Calculated properties

TaRhCu4 in F-43m, neutral Rh vacancy, 24-atom cell, from the pure elements by SevenNet-l3i5 (machine-learned potential) -> E_f 2.88 eV
FrTl₃I₄ in Cmmm, neutral Tl vacancy (V_Tl) (site 2 of 2), 32-atom supercell, referenced to the pure elements by PET-MAD-S 1.6 (machine-learned potential) -> E_f 0.39 eV
Na₂CaZn₂O₄ in C2/m, neutral Zn self-interstitial (Znᵢ), 27-atom supercell, referenced to the pure elements by MACE-MPA-0 (machine-learned potential) -> E_f 1.72 eV
ScCu₂Zn₁₀ in P1̄, neutral Zn vacancy (V_Zn) (12-fold site), 26-atom supercell, referenced to the pure elements by r2SCAN -> E_f 1.12 eV
Sr2CaAu4Ga3 in P-4m2, neutral Sr vacancy, 30-atom cell, from the pure elements by r2SCAN -> E_f 2.74 eV
CdHg₂S₃ in C2, neutral Hg vacancy (V_Hg), 24-atom supercell, referenced to the pure elements by OFR2 (remark: doubtful: it includes the strain energy of another functional's geometry) -> E_f 1.91 eV
Cd₂HgSeTe₂ in P3m1, neutral Hg on the Cd site (Hg_Cd) (next to 3 Se and 1 Te), 36-atom supercell, referenced to the pure elements by HSE06 (remark: doubtful: it includes the strain energy of another functional's geometry) -> E_f 0.84 eV
In₂GaTe₂Se in I4mm, neutral Ga vacancy (V_Ga), 30-atom supercell, referenced to the pure elements by PET-OMat-S (machine-learned potential) -> E_f 0.26 eV
Pb₇Se₃Te₄ in P1, neutral Te vacancy (V_Te) (site 1 of 4), 42-atom supercell, referenced to the pure elements by vdW-DF3-opt1 (remark: doubtful: it includes the strain energy of another functional's geometry) -> E_f 2.22 eV
Sc4InAlN6 in Pm, neutral Sc vacancy (site 1 of 4), 24-atom cell, from the pure elements by optB88-vdW (remark: doubtful: it includes the strain energy of another functional's geometry) -> E_f 9.15 eV
Ga₂TeS, neutral S vacancy (V_S) in a sheet, 48-atom supercell, referenced to the pure elements by PBEsol -> E_f 3.31 eV
AgRhF₅ in C2/c, neutral F vacancy (V_F) (site 2 of 3), 28-atom supercell, referenced to the pure elements by optPBE-vdW (remark: doubtful: it includes the strain energy of another functional's geometry) -> E_f 2.59 eV
Ga₂NAs in R3m, neutral N vacancy (V_N), 28-atom supercell, referenced to the pure elements by LDA (remark: doubtful: it includes the strain energy of another functional's geometry) -> E_f 0.67 eV
FeCo2PdNi4 in P-4m2, neutral Fe-on-Ni antisite (next to 4 Co, 4 Ni and 4 Pd), 32-atom cell, from the pure elements by SevenNet-l3i5 (machine-learned potential) -> E_f -0.17 eV
RuPtZnAl in F4̄3m, neutral Zn on the Ru site (Zn_Ru), 32-atom supercell, referenced to the pure elements by rev-vdW-DF2 (remark: doubtful: it includes the strain energy of another functional's geometry) -> E_f 0.36 eV
Ta₈Pt in I4/mmm, neutral Pt on the Ta site (Pt_Ta) (8-fold site), Ta-rich limit, 27-atom supercell by MACE-MPA-0 (machine-learned potential) -> E_f 0.38 eV